Computed values

TmNi4Au (F-43m) was studied in r2SCAN (remark: 4f levels left out), where its states at Fermi level with spin-orbit coupling equals 0.86 per eV per atom.